The neutral V_O defect (next to 3 Mg and 1 Zn) in Mg2CdZnO4 (magnesium cadmium zinc oxide) [Pm] (biaxially strained by +0.8% in the (001) plane (ordered-cell indices), supercell of 32 atoms) was studied in GGA-PBEsol, where its mean outward NN displacement Δr around the defect equals 0.029 angstrom and its largest displacement of a host atom equals 0.201 angstrom.
A neutral Zn vacancy (site 1 of 2) in CdZnO2 [P3m1] (32-atom cell) was studied in GGA-PBEsol, where its mean outward NN displacement Δr around the defect equals 0.196 angstrom and its largest displacement of a host atom equals 0.224 angstrom.
The neutral V_O defect (next to 1 Ti) in lead zirconate titanate 50/50 (Pb2ZrTiO6) [P4mm] (30-site supercell) was studied in GGA-PBE, where its mean outward NN displacement Δr around the defect equals 0.510 angstrom and its largest displacement of a host atom equals 0.762 angstrom.
The neutral V_S defect (site 3 of 5) in Sn2Hf2S7Te [Cm] (24-site supercell) was studied in r²SCAN, where its mean outward NN displacement Δr around the defect equals 0.114 angstrom and its largest displacement of a host atom equals 0.493 angstrom.